Computed values

compound, space group, theory, remark, highest zone-center phonon frequency [cm⁻¹]
Ag2CdSiS4, I-42m, r2SCANh, without LO-TO splitting, 514